Computed values

GaZnZr4 (space group I422); LDA; density of states N(E) averaged over approximately E_F ± 0.2 eV 0.904 states/eV per atom
GeSiC (space group Cm); PBEsol; E_form 0.35 eV per atom